First-principles data

Ru(0001) with one hcp-bound O atom per four top-layer Ru atoms (2×2 periodicity), N atom (bonded to 2 C and Si, and to Ru of the surface) of intact adsorbed SiH3(NMe2), surface concentration Γ = 0.99 nm⁻² | PBEsol ΔSCF on r2SCAN+rVV10 geometries (remark: not checked against measurements; at best metastable, as a reacted form is lower) | core-level N 1s binding-energy shift (relative to N bonded to 2 C and Si in gaseous SiH3(NMe2), after adding the adsorbate-free surface's work function) -0.01 eV
clean AlN(10-10) slab, S atom (in C2H5S; bonded to C, and to 2 Al of the surface) of reacted EtSH (split into C2H5S (on Al) and H (on N)), surface concentration Γ = 1.08 nm⁻² | HSE06 ΔSCF on r2SCAN+rVV10 geometries (remark: not checked against measurements; other products may be lower) | core-level S 2p3/2 binding-energy shift (relative to S bonded to H and C in gaseous EtSH) -2.20 eV
IGZO (P2/m), complex formed by hydrogen in an interstitial position and a missing oxygen atom, ordered cation arrangement, at the O site with 1 Ga and 3 In nearest neighbours, mean distance 2.15 Å, net magnetization 0 μB in charge state +3 and 1 μB in charge state +2, metastable structure in charge state +2 | DD-r2SCAN (remark: one charge is never the lowest (negative U); the pair isn't bound at some charges; an unsure charge correction) | mass-weighted displacement ΔQ between the charge states (+3/+2) 3.77 amu^½ Å | largest displacement of an atom between the charge states (+3/+2) 0.20 Å
clean α-Al2O3(0001) surface, band of the antisymmetric deformation of CH3 bonded to N (mixed with the antisymmetric deformation of CH3 bonded to Si; 4 modes per cell) at the reacting site after the step SiMe3(NMe2) → SiMe3* + NMe2*, cell area 1.4 nm² | DFT-PBEsol (remark: not checked against measurements; the product may have lower forms) | infrared intensity (per cell, field normal to the surface) 11 km/mol
amorphous mixed oxide of indium, gallium and zinc in the atomic proportions 5:1:6, O atom (bonded to 2 In and 2 Zn; to 2 In and 1 Zn without the defect; 3.29 Å from the defect) at an O vacancy holding one H (charge -1; as H on metal; the missing O was bonded to 3 In; nearest metals In at 1.9 Å, In at 2.2 Å, In at 2.4 Å, In at 2.5 Å and Ga at 3.6 Å) | LAK on r2SCAN geometries (remark: such values missed their lab check; a learned potential made the glass; it may ionize in a larger cell; metals trap two of the electrons, and in HSE06 such forms are almost never as stable as charge +1; includes a lasting rearrangement of the glass) | quadrupole coupling C_Q of ¹⁷O 3.50 MHz
hydroxylated anatase TiO2(001), with 4.7 terminal OH per nm², reaction (O)2TiCl2* + H2O → (O)2TiCl(OH)* + HCl (co-reactant's ligand exchange; following O-H* + TiCl4 → O-TiCl3* + HCl and then O-H* + O-TiCl3* → (O)2TiCl2* + HCl; the grafted Ti is bonded to two O of the surface), 1.28 nm² cell | r2SCAN+rVV10 (remark: not checked against measurements) | adsorption energy before reaction (negative if bound) -0.77 eV | reaction energy (from the separated reactants to the separated products) 0.19 eV | reaction energy (from the separated reactants to the adsorbed products, before desorption) -0.20 eV | desorption energy of the gaseous product 0.40 eV
an isolated pair of neutral As and La atoms, lowest electronic state found, relative to the separate atoms | scalar-relativistic ωB97M-V (remark: not checked against measurements) | interaction energy (2.2 Å apart) -2.529 eV
amorphous SiO2 with 4.1 Si-CH3 groups/nm², Zr atom (bonded to 4 Cl, and to 2 O of the surface) of intact adsorbed ZrCl4, surface concentration Γ = 0.69 nm⁻² | PBEsol ΔSCF on r2SCAN+rVV10 geometries (remark: its lab check passed, but had no case like this; one small patch, and a learned potential made the glass; its calibration, in a metal, may not carry over; at best metastable, as a reacted form is lower; less sure for a transition metal in a compound) | core-level Zr 3d5/2 binding energy (from the vacuum level of the adsorbate-free surface, calibrated to one measured line) 186.94 eV
gas-phase reaction [MnI2]2 → 2 MnI2 | a collision-limit estimate on PBE0-D3(BJ) (remark: not checked against measurements; a ground state's spin is unsure) | log10 of an upper bound on the high-pressure rate constant in s⁻¹ (200 °C) 2.3 | log10 of an upper bound on the high-pressure rate constant in s⁻¹ (300 °C) 5.1 | log10 of an upper bound on the high-pressure rate constant in s⁻¹ (400 °C) 7.1
AlMe2(OiPr) adsorbed on Si(100)-(2×1), with one F on each dimer atom, coverage 0.85 per nm², reacted: AlC5H13OF (with F from the surface, on Si) | RPBE-D3//r2SCAN+rVV10 (remark: not checked against measurements; counts from the monomer, though the vapour can be largely dimers; other products may be lower) | reactive adsorption energy from the gas (negative if exothermic) -1.45 eV
gaseous YH, name: yttrium monohydride | ωB97M-V//ωB97X-D3(BJ) | Y 5s share of the orbital emptied by vertical ionization 76 % | Y 4d share of the orbital emptied by vertical ionization 13 % | share of the orbital emptied by vertical ionization that lies outside the free atoms' occupied shells 8 % | root-mean-square radius of the orbital emptied by vertical ionization 2.1 Å
rock-salt magnesium oxide, gold in an interstitial position | r2SCAN with HSE06 band edges (remark: a lower state may be missing; spin-orbit coupling matters here, and is left out; less sure for a partly filled d or f shell; an unsure finite-size correction; the host's gap may be too narrow) | transition level above valence band (+3/+2) 0.83 eV | transition level below conduction band (+3/+2) 5.71 eV | transition level above valence band (+2/+1) 1.13 eV | transition level below conduction band (+2/+1) 5.40 eV
F(ads) as an atomic adsorbate on Si-terminated NiSi2(111) | r2SCAN+rVV10//rev-vdW-DF2 (remark: the same calculation in rev-vdW-DF2 missed its lab check) | adsorption energy (negative if bound) -5.35 eV | formation energy (against HF(g) and H2(g)) -1.67 eV
SiHF2* → SiF2* + H* on C49 TiSi2(021) (Si-terminated, a < c < b setting) | harmonic transition-state theory on r2SCAN+rVV10//rev-vdW-DF2 (remark: the same calculation in rev-vdW-DF2 missed its lab check on barriers; the barrier may be too low, as DFT didn't follow the whole path) | log10 of the forward rate constant in s⁻¹ (200 °C) 7.3 | log10 of the forward rate constant in s⁻¹ (300 °C) 8.3 | log10 of the forward rate constant in s⁻¹ (400 °C) 9.0 | log10 of the backward rate constant in s⁻¹ (300 °C, per site at unit coverages) 4.7
HN(CH3)2(ads) on Al3Sc(111) with Al/Sc termination | rev-vdW-DF2 (remark: this method missed its lab check) | adsorption energy (negative if bound) -1.15 eV | formation energy (against CH4(g), NH3(g) and H2(g)) 0.74 eV
one Ru atom on free-standing graphene with a single C vacancy under 6% biaxial tensile strain | RPBE on r2SCAN+rVV10 geometries (remark: not checked against measurements; assumes that the spin changes freely; leaving the opening costs more) | barrier to pass through the sheet from where it lands 1.74 eV